Calculated properties

DFT (r2SCAN) predicts that the monoclinic SrRh2Bi2(010) surface (P21/m, #11) (film thickness 9.5 Å) (remark: doubtful: the cells may differ in a second way, such as a distortion that only some of them made, so their differences needn't come from the stated change) has a work function φ of 3.8 eV. hybrid DFT (HSE06) predicts that W substituting for Hf in HfTi4C5 (R-3m) (1 in 4) has a density of states within about 0.4 eV of the Fermi energy of 0.128 states/eV per atom. hybrid DFT (HSE06) gives the monoclinic AgFeO2(001) surface (C2/c, #15) (film thickness 5.0 Å) (remark: doubtful: the run may have ended in a false, metastable or unconverged electronic or spin state) a total magnetic moment per atom of 0.8 μB per atom. DFT (PBEsol) gives the monoclinic ordered AlAs0.4Sb0.6(010) surface (Cm, #8) (film thickness 4.2 Å) a specific surface energy of 0.6 J m-2. DFT (PBEsol) predicts that Mg substituting for Si in Si (Ia-3) (1 in 64) has a computed ε(lowest unoccupied) − ε(highest occupied) of 0.000 eV. hybrid DFT (HSE06) gives the stannite CuZn2InS4(100) surface (film thickness 13.6 Å) (remark: doubtful: it includes the strain energy of another functional's geometry) a specific surface energy of 1.0 J m-2. DFT (r2SCAN) predicts that NiIn3AuAg (I4/mmm) has a heat of formation of 0.0 eV per atom. PET-OMat-S (machine-learned potential) gives L12 CrNi3 a G_VRH of 97.14 GPa, a Young's modulus (Voigt–Reuss–Hill average) of 246.9 GPa, an elastic constant C11 of 264.4 GPa, an elastic constant C12 of 137.4 GPa, an elastic constant C44 of 129.2 GPa and a ν_H of 0.271. vdW-DF-C09 predicts that orthorhombic CuFe2S3 (Pnma, #62) has a density of states within about 0.4 eV of the Fermi energy of 0.686 states/eV per atom. DFT (PBEsol) predicts that CoIr3Sb4P4 (P1) has a cell volume per atom of 18 Å³ per atom. PET-MAD-S 1.6 (machine-learned potential) gives monoclinic NbSn2S6 (C2/m, #12) (remark: doubtful: it includes the strain energy of another functional's geometry) a heat of formation of -0.7 eV per atom. DFT (PBEsol) gives Zn(Al) (site 2 of 2) in monoclinic In3GaAl2As6 (Pm, #6) (1 out of 4) a substitution energy E_sub of 1.0 eV. hybrid DFT (HSE06) gives orthorhombic ordered CdS0.75Se0.25 (Pmmm, #47) a cell volume per atom of 21 Å³ per atom. DFT (r2SCAN) gives a neutral Al-on-Zr antisite in Zr3Co2PdAl3 (P31m) (27-atom cell) a density of states within about 0.4 eV of the Fermi energy of 0.581 states/eV per atom. DFT (r2SCAN) predicts that Va(P) (q = 0) (next to 2 Mo, 1 Nb and 3 Ta) in monoclinic TaNbMoP3 (Cm, #8) (supercell size: 36 atoms, reference: pure elements) has an E_f of 4.2 eV. MACE-MPA-0 (machine-learned potential) predicts that a neutral Ti interstitial in Nb3TiC2Ge2 (P3m1) (32-atom cell, from the pure elements) has an E_f of 1.6 eV. DFT (r2SCAN) gives cubic Cs2MnZnF6 (Fm-3m, #225) a highest spin moment of any atom of 4.475 Bohr magnetons. hybrid DFT (HSE06) gives the monoclinic CaInO2Cl(100) surface (C2/m, #12) (film thickness 16.2 Å) a computed band gap of 3.3 eV. r2SCAN+SOC gives Va(Se) (q = 0) in hexagonal La2PtSe (P63/mmc, #194) (32-atom host supercell) a density of states within about 0.4 eV of the Fermi energy of 0.670 states/eV per atom. DFT (PBEsol) gives Va(Hf) (q = 0) in a sheet of Ag2HfCl6 (36-atom host supercell) a work function φ of 6.4 eV. DFT (LDA) gives the orthorhombic BaAuGe2(001) surface (Cmcm, #63) (film thickness 11.2 Å) (remark: doubtful: it includes the strain energy of another functional's geometry) a specific surface energy of 1.0 J m-2. DFT (r2SCAN) predicts that rhombohedral MnIr2Al4 (R-3m, #166) has a computed band gap of 0.0 eV. hybrid DFT (HSE06) gives the tetragonal Li4OBr2(100) surface (I4/mmm, #139) (film thickness 7.8 Å) a computed minimum direct energy gap of 5.322 eV. SOGGA gives Nb(Sn) in trigonal Ba3MnSn2O9 (P-3m1, #164) (1 out of 4) a net spin magnetisation per cell of 7.002 Bohr magnetons and a highest spin moment of any atom of 3.179 Bohr magnetons.